| Formula | Space group | Functional | Theoretical bandgap [eV] | experiment |
|---|---|---|---|---|
| BaSc4Ir4 | P4/nmm | DFT-r2SCAN | 0.00 | - |
| Sc5Co4Ni4Si2 | I4_1/a | DFT-r2SCAN | 0.00 | - |
| MnBe2P2 | P4_2/nmc | DFT-HSE06 | 1.49 | - |
| Hg3Zn3Se4S2 | P-42_1m | DD-r2SCANH with spin-orbit coupling | 1.56 | - |
| Sr8Ca8Y7Ru8O45(BO3) | P1 | DFT-HSE06 | 2.31 | - |
| Cu4Hf3O8 | R-3m | DFT-r2SCAN | 2.16 | - |
| LuRhO3 perovskite | - | DFT-HSE06 | 2.78 | band gap 2.2 eV (perovskite, approximate value) |
| Na3Al2H9 | P63/m | DFT-HSE06 | 3.76 | - |
| Bi2NiO6 | P-31m | r2SCAN+U | 0.29 | - |
| CuSi2N3 | Cmc2_1 | DD-r2SCANH with spin-orbit coupling | 3.90 | - |
| Ba7SiO4(BO3)3Br | P6_3mc | DFT-HSE06 | 5.71 | - |
| NaSnN | P6_3mc | DFT-HSE06 | 1.80 | - |
| ZnGa2SnN4 | Pmn2_1 | DFT-HSE06 | 2.08 | - |
| Pt3Ga2Si4 | Pmmn | DFT-r2SCAN | 0.00 | - |
| CaTh4(AsO4)6 | P1 | DD-RSH-CAM with spin-orbit coupling | 8.29 | - |
| ordered Hf0.5Ti0.5O2 | P2_12_12 | DFT-HSE06 | 4.38 | Hf0.5Ti0.5O2 (orthorhombic, Pbcn): optical gap 3.42 eV (film, as deposited, indirect allowed transition, XPS Hf:Ti 0.48:0.52, optical absorption) |
| Zn3BeAlAsS4 | P2_1 | DFT-HSE06 | 3.60 | - |
| beta-strontium orthosilicate | - | DFT-HSE06 | 6.31 | - |
| (SF6)(F2) | P-1 | r2SCAN+rVV10 | 4.54 | - |
| Zn2In2N3 | P-3m1 | DFT-r2SCAN | 0.00 | - |
| AcSCl | R-3m | DFT-HSE06 | 4.35 | - |
| Li3InSe2Cl2 | P-4m2 | DFT-HSE06 | 3.13 | - |
| In4Se5S | I-4m2 | DFT-HSE06 | 1.05 | - |
| pertechnetyl fluoride | P2_1/c | DFT-HSE06 | 3.88 | - |
| Ba9Sc2Si6O24 | R-3 | DFT-r2SCAN | 4.99 | - |
| Cd4AlCrO(BF4)4F11 | P1 | DFT-HSE06 | 2.52 | - |
| Co4Ni16OsPt19 | I-4 | DFT-r2SCAN | 0.00 | - |
| Hg2Ta2O7 | C2/c | DFT-HSE06 | 2.76 | Hg2Ta2O7 (Fd-3m): band gap 1.8 eV (n-type electrode) |
| α-germanium selenide | - | an optimally tuned hybrid with spin-orbit coupling | 0.87 | band gap 1.16 eV (orthorhombic) |
| InSb3O6(PO4)2 | C2/m | DD-RSH-CAM with spin-orbit coupling | 7.78 | - |
| Bi7AlSi8O28 | P1 | B3LYP | 4.82 | - |
| nickel chromite | P4_32_12 | r2SCAN+U | 2.09 | NiCr2O4 (spinel, Fd-3m): optical gap 1.8 eV (ceramic, 298 K, direct-transition plot, UV-Vis absorption) |